{"formula": "Ag2Zn3Al4", "sg": "P3m1", "xc": "r2SCAN", "minimum silver–aluminum bond distance d_min [Å]": 2.64, "minimum zinc–aluminum bond distance d_min [Å]": 2.73, "minimum silver–zinc bond distance d_min [Å]": 2.75}
{"formula": "AuGa2Pt2", "sg": "P4/mbm", "xc": "r2SCAN", "minimum platinum–gallium bond distance d_min [Å]": 2.55, "nearest-neighbour Au–Au distance [Å]": 2.83}
{"formula": "BaCrCuS3", "sg": "P21/m", "xc": "r2SCAN", "minimum copper–sulfur bond distance d_min [Å]": 2.30, "minimum chromium–sulfur bond distance d_min [Å]": 2.40, "minimum barium–sulfur bond distance d_min [Å]": 3.13}
{"formula": "BF2H2N", "sg": "Cmc21", "xc": "r2SCAN+rVV10", "minimum nitrogen–hydrogen bond distance d_min [Å]": 1.02, "minimum boron–fluorine bond distance d_min [Å]": 1.40}
{"formula": "silicon(IV) oxide", "sg": "I4/mmm", "xc": "r2SCAN", "minimum silicon–oxygen bond distance d_min [Å]": 1.61}
{"formula": "I5In2Sc", "sg": "Cm", "xc": "r2SCAN+rVV10", "minimum scandium–iodine bond distance d_min [Å]": 2.75, "minimum indium–iodine bond distance d_min [Å]": 3.29}
{"formula": "CaPd4Sc2Zn", "sg": "R-3m", "xc": "r2SCAN", "minimum palladium–zinc bond distance d_min [Å]": 2.59, "minimum scandium–palladium bond distance d_min [Å]": 2.68, "minimum calcium–palladium bond distance d_min [Å]": 2.97}
{"formula": "Mo2SbSe2", "sg": "P21/m", "xc": "r2SCAN", "minimum molybdenum–selenium bond distance d_min [Å]": 2.45, "minimum molybdenum–antimony bond distance d_min [Å]": 2.91}
{"formula": "Li4O6ScU", "sg": "C2", "xc": "r2SCAN+U", "minimum lithium–oxygen bond distance d_min [Å]": 2.09, "minimum scandium–oxygen bond distance d_min [Å]": 2.10, "minimum uranium–oxygen bond distance d_min [Å]": 2.11}
{"formula": "Ca2Ga3Pt4", "sg": "Cmce", "xc": "r2SCAN", "minimum platinum–gallium bond distance d_min [Å]": 2.54, "minimum calcium–platinum bond distance d_min [Å]": 2.97}
{"formula": "AgAu3Mg2", "sg": "P4/mmm", "xc": "r2SCAN", "minimum magnesium–gold bond distance d_min [Å]": 2.78, "minimum silver–gold bond distance d_min [Å]": 2.87}
{"formula": "B4Ca2Fe5", "sg": "Fmmm", "xc": "r2SCAN", "minimum iron–boron bond distance d_min [Å]": 1.98, "minimum calcium–boron bond distance d_min [Å]": 2.80}
{"formula": "Mg5Ag4Au", "sg": "P4/mmm", "xc": "r2SCAN", "minimum magnesium–gold bond distance d_min [Å]": 2.82, "minimum magnesium–silver bond distance d_min [Å]": 2.86}
{"formula": "O8P2YbZr", "sg": "C2", "xc": "r2SCAN", "minimum phosphorus–oxygen bond distance d_min [Å]": 1.52, "minimum zirconium–oxygen bond distance d_min [Å]": 2.16, "minimum ytterbium–oxygen bond distance d_min [Å]": 2.39}
{"formula": "Ce5C6Br3", "sg": "C2/m", "xc": "r2SCAN", "nearest-neighbour C–C distance [Å]": 1.31, "minimum cerium–carbon bond distance d_min [Å]": 2.37, "minimum cerium–bromine bond distance d_min [Å]": 3.03}
{"formula": "InLaPt2", "sg": "R-3m", "xc": "r2SCAN", "minimum platinum–indium bond distance d_min [Å]": 2.75, "minimum lanthanum–platinum bond distance d_min [Å]": 3.09}
{"formula": "Cl3Na2Tl", "sg": "Pmc21", "xc": "r2SCAN+rVV10", "minimum sodium–chlorine bond distance d_min [Å]": 2.71, "minimum thallium–chlorine bond distance d_min [Å]": 3.17}
{"formula": "Ba8As5Br", "sg": "I-4", "xc": "r2SCAN+rVV10", "minimum barium–arsenic bond distance d_min [Å]": 3.22, "minimum barium–bromine bond distance d_min [Å]": 3.43}
{"formula": "Na3O6RuZn2", "sg": "C2/m", "xc": "r2SCAN", "minimum ruthenium–oxygen bond distance d_min [Å]": 1.97, "minimum zinc–oxygen bond distance d_min [Å]": 2.13, "minimum sodium–oxygen bond distance d_min [Å]": 2.31}
{"formula": "Au8ScZn2", "sg": "C2/m", "xc": "r2SCAN", "minimum gold–zinc bond distance d_min [Å]": 2.67, "minimum scandium–gold bond distance d_min [Å]": 2.83}
{"formula": "ThCr2Si2-type Co2PrSi2", "xc": "r2SCAN", "minimum cobalt–silicon bond distance d_min [Å]": 2.28, "minimum praseodymium–silicon bond distance d_min [Å]": 3.13}
{"formula": "rock-salt holmium monotelluride", "sg": "Fm-3m", "xc": "r2SCAN+rVV10", "minimum holmium–tellurium bond distance d_min [Å]": 3.04}
{"formula": "Sr3V5O12", "sg": "I41/acd", "xc": "r2SCAN+U", "minimum vanadium–oxygen bond distance d_min [Å]": 1.78, "minimum strontium–oxygen bond distance d_min [Å]": 2.47}
{"formula": "AuBaKS2", "sg": "P2/c", "xc": "r2SCAN+rVV10", "minimum gold–sulfur bond distance d_min [Å]": 2.33, "minimum potassium–sulfur bond distance d_min [Å]": 3.11, "minimum barium–sulfur bond distance d_min [Å]": 3.14}
{"formula": "YZnGa2Al", "sg": "I-4m2", "xc": "r2SCAN", "nearest-neighbour Ga–Ga distance [Å]": 2.41, "minimum gallium–aluminum bond distance d_min [Å]": 2.55, "minimum zinc–gallium bond distance d_min [Å]": 2.55, "minimum yttrium–gallium bond distance d_min [Å]": 3.15}
{"formula": "CsO4RbU", "sg": "I4mm", "xc": "r2SCAN", "minimum uranium–oxygen bond distance d_min [Å]": 1.93, "minimum cesium–oxygen bond distance d_min [Å]": 3.03, "minimum rubidium–oxygen bond distance d_min [Å]": 3.05}
{"formula": "Ga2TiZn", "sg": "P4/mmm", "xc": "r2SCAN", "minimum titanium–gallium bond distance d_min [Å]": 2.75, "minimum zinc–gallium bond distance d_min [Å]": 2.75}
{"formula": "AmMgO6Si2", "sg": "C2/c", "xc": "r2SCAN", "minimum silicon–oxygen bond distance d_min [Å]": 1.60, "minimum magnesium–oxygen bond distance d_min [Å]": 2.07, "minimum americium–oxygen bond distance d_min [Å]": 2.52}
{"formula": "Ag2AuF6", "sg": "C2/c", "xc": "r2SCAN", "minimum gold–fluorine bond distance d_min [Å]": 1.93, "minimum silver–fluorine bond distance d_min [Å]": 2.18}
{"formula": "AgInSc2Te4", "sg": "Cmcm", "xc": "r2SCAN+rVV10", "minimum silver–tellurium bond distance d_min [Å]": 2.73, "minimum scandium–tellurium bond distance d_min [Å]": 2.95, "minimum indium–tellurium bond distance d_min [Å]": 3.24}
{"formula": "In3Te", "sg": "R-3m", "xc": "r2SCAN+rVV10", "minimum indium–tellurium bond distance d_min [Å]": 3.07, "nearest-neighbour In–In distance [Å]": 3.08}
{"formula": "AuNb5Ta4", "sg": "P4/mmm", "xc": "r2SCAN", "minimum tantalum–niobium bond distance d_min [Å]": 2.82, "minimum niobium–gold bond distance d_min [Å]": 2.88}